Computed values

Bi_{Te} (site 3 of 7) in Zn7HgSeTe7 in Pm, No. 6 (substituted fraction x = 1/14) was studied in MGGAC (remark: doubtful), where its calculated maximum bandgap in the neighbourhood of the Fermi energy equals 1.016 eV. TaNb5Se24I2 in Cccm was studied in r²SCAN (remark: doubtful: the cell's symmetry or starting geometry may have kept it from a lower structure), where its calculated electronic band gap equals 0.4 eV. Within r²SCAN, Mn_{W}× in Mn4CrW in F-43m, No. 216 (simulation box of 24 atoms) (remark: doubtful) is found to have a density of states N(E) averaged over approximately EF ± 0.4 eV of 1.091 states/eV per atom, a spin polarisation in the vicinity of the Fermi level of 13.11 %, a total magnetization of the cell of 2.788 μB and a largest local spin magnetic moment μ_spin of 3.533 μB. Co3Fe5 in P4/mmm, No. 123 was studied in r²SCAN, where its density of states N(E) averaged over approximately EF ± 0.4 eV equals 0.330 states/eV per atom, its spin polarisation in the vicinity of the Fermi level equals -18.32 % and its largest local spin magnetic moment μ_spin equals 2.970 μB.